DFT results

When YNbO2(SeO3)2 (Cmce) is calculated with r2SCAN, the ΔHf is -2.1 eV/atom.
When Na2BiNi2V3O12 (I41/acd) is calculated with r²SCAN+U, the ΔHf is -2.1 eV/atom.
We ran r2SCAN on marcasite-type RuP2 and found that its maximum directional lattice thermal conductivity at room temperature from the Boltzmann transport equation with r2SCAN is 41.26 W/(m K), its isotopically pure average lattice thermal conductivity at room temperature (r2SCAN, BTE) is 43.63 W/(m K), its fractional four-phonon contribution to the inverse lifetime of heat-carrying phonons at room temperature from Boltzmann transport theory at the r2SCAN level is 1.8 %, its Λ50 at room temperature (phonon BTE, r2SCAN) is 82.0 nm, its lattice thermal conductivity along the a axis at room temperature from the Boltzmann transport equation with r2SCAN is 39.52 W/(m K) and its κL along b at room temperature (r2SCAN, phonon BTE) is 39.99 W/(m K).
When HgTi2O5 (P-1) is calculated with r²SCANh, the volume is 13 Å³/atom.